Formula & Symmetry & System & Method & Remark & Surface energy [J/m²] & measured \\
\hline
Heusler ScAu$_{2}$Al & - & (110) slab, film 6.9 angstroms in thickness & MS-B86bl & doubtful: it includes the strain energy of another functional's geometry & 1.1 & - \\
PbSn$_{2}$Se$_{2}$Te & P3m1, trigonal & (11$\bar{2}$0) slab, film 8.6 angstroms in thickness & r²SCAN & - & 0.2 & - \\
ZnAlAsS & R3m, rhombohedral & (11$\bar{2}$0) slab, film 9.8 angstroms in thickness & N12 & doubtful: it includes the strain energy of another functional's geometry & 0.5 & - \\
NbW$_{2}$Ge$_{2}$Si$_{4}$ & I4mm, tetragonal & (110) slab, film 4.6 angstroms in thickness & r²SCAN & - & 2.0 & - \\
ordered Mg$_{0.5}$Hg$_{0.5}$S & Cm, monoclinic & (010) slab, film 8.2 angstroms in thickness & PBEsol & - & 0.4 & - \\
strontium rhodium arsenide SrRh$_{2}$As$_{2}$ & P2$_{1}$/c, monoclinic & (001) slab, film 16.7 angstroms in thickness & r²SCAN & - & 0.9 & - \\
SrInAlTe4 & P4/nbm & (100) surface, 8.2 Å film & HSE06 & - & 0.2 & - \\
Zr$_{3}$Ti$_{3}$SiAs$_{2}$ & P$\bar{6}$2m, hexagonal & (10$\bar{1}$0) slab, film 6.0 angstroms in thickness & LDA & doubtful: it includes the strain energy of another functional's geometry & 2.2 & - \\
ordered InP$_{0.5}$As$_{0.5}$ & Pmn2$_{1}$, orthorhombic & (110) slab, film 8.2 angstroms in thickness & rev-vdW-DF2 & doubtful: it includes the strain energy of another functional's geometry & 0.8 & - \\
niobium germanide Nb$_{10}$Ge$_{7}$ & P$\bar{3}$1m, trigonal & (11$\bar{2}$0) slab, film 7.8 angstroms in thickness & r2SCAN+rVV10 & doubtful: it includes the strain energy of another functional's geometry & 2.5 & - \\
Rb$_{2}$TeCl$_{2}$Br$_{4}$ & I4/m, tetragonal & (101) slab, film 18.3 angstroms in thickness & PBEsol & doubtful: the cells may differ in a second way, such as a distortion that only some of them made, so their differences needn't come from the stated change & 0.0 & - \\
hafnium niobium boride HfNb$_{2}$B$_{4}$ & Immm, orthorhombic & (100) slab, film 7.9 angstroms in thickness & r²SCAN & - & 3.4 & - \\
Mg4PdBi & C2/c & (001) surface, 7.9 Å film & HSE06 & doubtful: it includes the strain energy of another functional's geometry & 0.8 & - \\
ordered Ta$_{0.5}$Nb$_{1.5}$TiC$_{3}$ & C2/m, monoclinic & (100) slab, film 9.3 angstroms in thickness & MACE-MPA-0 (machine-learned potential) & - & 2.7 & - \\
V$_{3}$W$_{2}$Mo$_{3}$ intermetallic & Immm, orthorhombic & (100) slab, film 4.6 angstroms in thickness & PET-OMat-S (machine-learned potential) & - & 3.2 & - \\
ferrous pseudobrookite (FeTi$_{2}$O$_{5}$) & - & (001) slab, film 5.0 angstroms in thickness & PBEsol & - & 1.3 & - \\
MnFe$_{2}$PtNi$_{2}$ intermetallic & P4mm, tetragonal & (110) slab, film 3.7 angstroms in thickness & PET-OMat-S (machine-learned potential) & not the ground state & 2.0 & - \\
Ge$_{3}$SeTe$_{2}$ & P3m1, trigonal & (11$\bar{2}$0) slab, film 4.1 angstroms in thickness & LAK & doubtful: it includes the strain energy of another functional's geometry & 0.1 & - \\
platinum aluminum germanide PtAl$_{4}$Ge & P4/mmm, tetragonal & (101) slab, film 3.4 angstroms in thickness & PET-MAD-S 1.6 (machine-learned potential) & - & 1.1 & - \\
double perovskite Sr$_{2}$YSbO$_{6}$ & - & (010) slab, film 5.9 angstroms in thickness & PBEsol & - & 1.2 & - \\
Al & P4$_{1}$32, cubic & (001) slab, film 5.2 angstroms in thickness & PBEsol & - & 1.0 & Al (fcc, Fm-3m): mean surface energy 1.1 J/m² \\
cobalt nickel boride Co$_{2}$NiB & I$\bar{4}$, tetragonal & (110) slab, film 11.8 angstroms in thickness & PET-OMat-S (machine-learned potential) & doubtful: the cells may differ in a second way, such as a distortion that only some of them made, so their differences needn't come from the stated change & 2.2 & - \\
ScPd$_{2}$Sn intermetallic & P6$_{3}$/mmc, hexagonal & (10$\bar{1}$0) slab, film 3.9 angstroms in thickness & HSE06 & doubtful: it includes the strain energy of another functional's geometry & 1.6 & - \\
strontium rhodium palladium phosphide SrRhPdP$_{2}$ & I$\bar{4}$m2, tetragonal & (100) slab, film 4.1 angstroms in thickness & PBEsol & - & 1.0 & - \\